Calculated properties

1. HfNi12Al3 (P4/mmm): GGA-PBEsol lattice constant a 3.579 Å, c lattice constant 14.10 Å
2. Ag$_{2}$GaBSe$_{4}$ (I$\bar{4}$), Ga-site Hg (Hg$_{Ga}$), 1 out of 4: r²SCAN lattice constant a 5.862 Å, c lattice constant 10.39 Å, average distance from the dopant site to its 4 nearest neighbors 2.643 Å, volume change per atom 1.656 %
3. Fe2Pt2PdNi3 (P4mm): r²SCAN lattice constant a 3.777 Å, c lattice constant 7.199 Å
4. Ni$_{7}$Zn (Fm$\bar{3}$m): r²SCAN lattice constant a 7.005 Å
5. wurtzite InAs (P63mc), Ga substituting for In, 1 in 18: r²SCAN lattice constant a 4.292 Å, c lattice constant 7.053 Å, average distance from the dopant site to its 4 nearest neighbors 2.494 Å, volume change per atom -1.210 %
6. BaAgAlH$_{6}$ (F$\bar{4}$3m), Al-site Zn (Zn$_{Al}$), 1 out of 4: GGA-PBEsol lattice constant a 7.645 Å, average distance from the dopant site to its 6 nearest neighbors 1.885 Å, volume change per atom -0.813 %
7. Y$_{2}$Sc$_{3}$In$_{2}$N$_{7}$ (I4mm), N-site C (C$_{N}$) (next to 1 In and 5 Sc), with 7.14% carbon: r²SCAN lattice constant a 3.328 Å, c lattice constant 32.60 Å, average distance from the dopant site to its 6 nearest neighbors 2.322 Å, volume change per atom 0.757 %
8. Ag$_{2}$In$_{2}$GeO$_{6}$ (C2/m): HSE lattice constant a 5.432 Å, b 9.480 Å, c lattice constant 6.344 Å, theoretical density 6.316 g cm⁻³, mean nearest-neighbour distance 1.992 Å, conventional unit-cell parameter β 98.77 deg